Calculated properties

1. hydroxylated monoclinic-phase HfO2(-111) at 2.3 terminal plus 2.3 bridging OH per nm², reaction O-H* + ZrBr4 → O-ZrBr3* + HBr (first ligand exchange), 1.31 nm² cell: HSE06-D3(BJ)//r2SCAN+rVV10 computed E_LUMO − E_HOMO of the thin slab before the step (surface states counted) 5.93 eV, highest occupied level of the slab relative to the vacuum level before the reaction -7.75 eV, slab LUMO energy relative to vacuum before the reaction step -1.82 eV
2. 4H-SiC(000-1), with one H on each top C atom, etch step (*Si)3CH + CF3(g) → (*Si)3C• + CHF3(g) (CF3• taking H), 0.98 nm² cell: HSE06-D3(BJ)//r2SCAN+rVV10 (remark: on the hexagonally stacked one of this polytype's two terraces) computed thin-slab energy gap before the reaction step, taking surface states into account 3.52 eV, highest occupied level of the slab relative to the vacuum level before reaction -4.45 eV, lowest unoccupied level of the slab relative to the vacuum level before reaction -0.93 eV, computed E_gap (thin slab, incl. surface states, TS) 1.67 eV, computed thin-slab band gap including surface states after the reaction step and removal of any gaseous product 1.86 eV, highest occupied eigenvalue of the reacted slab, referenced to the vacuum level, with no gas-phase products present -4.57 eV